ordered Cd0.4Zn0.6Se0.6Te0.4 (space group No. 160), +1% equibiaxial strain in (11-20) by hybrid DFT (HSE06) => average volume per atom 28.1 Å3/atom